Simulation summary

| formula | system | functional | remark | VRH bulk modulus [GPa] | shear modulus (Voigt–Reuss–Hill average) [GPa] |
|---|---|---|---|---|---|
| yttrium and vanadium co-doped Hf₀.₅Zr₀.₅O₂, monoclinic P21/c polymorph, 9.38% and 9.38% of cation sites respectively | stress-free, Hf₁₃Zr₁₃Y₃V₃O₆₄ SQS supercell, one configuration | r2SCAN+rVV10 | not checked against measurements | 187 | 79 |
| Hf₀.₇₅Zr₀.₂₅O₂ (polar orthorhombic Pca2₁) doped with Ba on 6.25% of the cation sublattice and charge-balanced by vacancies on 3.12% of O sites | stress-free, Hf₂₃Zr₇Ba₂O₆₂ SQS supercell, one configuration | r2SCAN | not checked against measurements | 184 | 98 |
| aluminum- and titanium-doped Pca2_1 Hf₀.₅Zr₀.₅O₂ with the two dopants on 6.25% and 3.12% of the cation sites respectively and 1.56% of the O sites vacant for charge compensation | stress-free, Zr₁₅Hf₁₄Al₂TiO₆₃ SQS supercell, one configuration | r2SCAN+rVV10 | not checked against measurements; uncertain, as one strain is very soft | 196 | 89 |
| tetragonal (P42/nmc) ZrO2 with N on 1.56% of the anion sites and H on 1.56% of the anion sites | stress-free, Zr32O62NH cell | r2SCAN+rVV10 | not checked against measurements | 193 | 77 |
| Ca,Nb-codoped polar orthorhombic ZrO₂ (Pca2₁) with 6.25% Ca and 12.5% Nb on the cation sites | stress-free, Zr₂₆Nb₄Ca₂O₆₄ SQS supercell, one configuration | r2SCAN | not checked against measurements | 186 | 94 |
| monoclinic P21/c Hf₀.₂₅Zr₀.₇₅O₂ with 12.5% cation-site Sc doping and 3.12% of O sites vacant for charge compensation | stress-free, Zr₂₁Hf₇Sc₄O₆₂ SQS supercell, one configuration | r2SCAN+rVV10 | not checked against measurements | 182 | 89 |
| aluminum-substituted ZrO₂ in the ferroelectric o-phase (Pca21) with a cation doping level of 6.25%, a compensating vacancy concentration of 1.56% of O sites and sequential dopant filling of adjacent (001) cation layers | σ = 0, Zr₃₀Al₂O₆₃ supercell | r2SCAN+rVV10 | not checked against measurements | 197 | 97 |
| strontium and niobium co-doped ZrO₂, monoclinic P21/c polymorph, 3.12% and 6.25% of cation sites respectively | stress-free, Zr₂₉Nb₂SrO₆₄ SQS supercell, one configuration | r2SCAN+rVV10 | not checked against measurements | 161 | 91 |
| S-for-anion substituted P42/nmc HfO₂, 3.12% of the anion sites | σ = 0, Hf₃₂O₆₂S₂ supercell | r2SCAN+rVV10 | not checked against measurements; the tetragonal cell is distorted, and is tetragonal only on average | 219 | 83 |